{"compound": "hexagonal Ga3 Li1 Mg5", "space_group": "P6_3/mcm, hexagonal", "method": "r2SCAN meta-GGA", "mass density [g/cm³]": 3.24, "formation energy with respect to competing phases [meV atom⁻¹]": 52, "cohesive energy of the solid [eV atom⁻¹]": 2.22, "density of states at the Fermi level [per eV per atom]": 0.31}
{"compound": "Zn2SiTe4", "space_group": "I-4", "method": "r2SCAN+rVV10", "mass density [g/cm³]": 5.46, "formation energy with respect to competing phases [meV atom⁻¹]": 14, "cohesive energy of the solid [eV atom⁻¹]": 2.93}
{"compound": "Cu2SnSeS2", "space_group": "Cc", "method": "r2SCAN+rVV10", "mass density [g/cm³]": 5.20, "formation energy with respect to competing phases [meV atom⁻¹]": 20, "cohesive energy of the solid [eV atom⁻¹]": 3.83}
{"compound": "cubic Fe1 Ni2 O4", "space_group": "Fd-3m, cubic", "method": "r2SCAN meta-GGA", "mass density [g/cm³]": 5.73, "formation energy with respect to competing phases [meV atom⁻¹]": -10, "cohesive energy of the solid [eV atom⁻¹]": 4.98, "density of states at the Fermi level [per eV per atom]": 0.37}
{"compound": "hexagonal Ge17 N18 Ta1 Zr36", "space_group": "P-6m2, hexagonal", "method": "r2SCAN meta-GGA", "mass density [g/cm³]": 7.18, "formation energy with respect to competing phases [meV atom⁻¹]": 169, "cohesive energy of the solid [eV atom⁻¹]": 6.32, "density of states at the Fermi level [per eV per atom]": 0.40}
{"compound": "tetragonal Ga3 La1 Zn1", "space_group": "I4mm, tetragonal", "method": "r2SCAN meta-GGA", "mass density [g/cm³]": 6.92, "formation energy with respect to competing phases [meV atom⁻¹]": -8, "cohesive energy of the solid [eV atom⁻¹]": 3.37, "density of states at the Fermi level [per eV per atom]": 0.25}
{"compound": "BaGa2As2", "space_group": "P21/c", "method": "r2SCAN meta-GGA", "mass density [g/cm³]": 5.45, "formation energy with respect to competing phases [meV atom⁻¹]": -29, "cohesive energy of the solid [eV atom⁻¹]": 3.50, "experiment": "BaGa2As2 (phase not stated): density 5.53 g/cm³ (200 K, calculated from X-ray cell)"}
{"compound": "GdB", "space_group": "R-3m", "method": "r2SCAN+rVV10", "mass density [g/cm³]": 8.07, "formation energy with respect to competing phases [meV atom⁻¹]": 38, "cohesive energy of the solid [eV atom⁻¹]": 5.70, "density of states at the Fermi level [per eV per atom]": 0.32}